Calculated properties

formula  symmetry  system  method  remark  ω_max(Γ) [cm-1]
monoclinic Ba2N2Br  C2/c, No. 15  -1.6% uniaxial strain along [100]  DFT (PBEsol)  without LO-TO splitting  1313